Calculations on Si3Ge2Sn in I-4m2 (at a pressure of 1 GPa) with DFT-PBEsol (remark: without LO-TO splitting) yield a highest optical phonon frequency at Γ of 457 1/cm.
Calculations on In2Al4Se3S3 in Cm with r2SCAN+D3(BJ) yield an effective mass of electrons of 0.57 m_0.
Calculations on 1T-niobium(IV) telluride with HSE12 yield a density of electronic states g(E) within roughly 0.2 eV on either side of the Fermi level of 0.485 states/eV per atom and a ⟨v_F⟩ of 5.893 10⁵ m/s.
Calculations on LiGa2Ge in P4/mmm with MS-B86bl yield a volume per atom of 16.6 A^3/atom.
With DFT-HSE06, we obtain for CuAl in P2/m a density of electronic states g(E) within roughly 0.2 eV on either side of the Fermi level of 0.239 states/eV per atom.
Calculations on Ir2ZnAl in P4/mmm with vdW-DF3-opt2 yield a volume per atom of 13.6 A^3/atom.
With PET-OMAD-S (machine-learned potential), we obtain for MgZnAl in Imma a volume per atom of 17.1 A^3/atom.
Calculations on BaLaCuS2Se in Cmcm with DFT-PBEsol yield an effective mass of electrons of 0.78 m_0.